DFT results

Formula, Case, Method, Result
transition state of the gas-phase addition Mo((CH3)3CN)2Cl2 + BH3 → MoH(BH2NC(CH3)3)((CH3)3CN)Cl2, "spin multiplicity 1, reaction step 2/2", ωB97X-D3(BJ), B-H distance (bond that the reaction breaks) 1.97 Å; B-H Mayer bond order (bond that the reaction breaks) 0.18; Mo-H distance (bond that the reaction forms) 1.71 Å; Mo-H Mayer bond order (bond that the reaction forms) 0.75; B-N distance (bond that the reaction forms) 1.43 Å; B-N Mayer bond order (bond that the reaction forms) 1.09
SiH₃N(CH₃)₂ + BBr₃ → SiH₂BrN(CH₃)₂ + BHBr₂ ligand-exchange transition state in the gas phase, singlet-state reaction, ωB97X-D3(BJ), B-H distance (forming bond) 1.24 Å; B-H Mayer bond order (forming bond) 0.69